First-principles data

Q: What does r2SCAN meta-GGA give for ScMg2Rh4In (P4/mmm)?
A: The elastic constant (C11) is 245 GPa, the elastic constant (C12) is 90.1 GPa, the elastic constant (C13) is 107 GPa, the elastic constant (C33) is 229 GPa, the elastic constant (C44) is 80.6 GPa and the elastic constant (C66) is 64.5 GPa.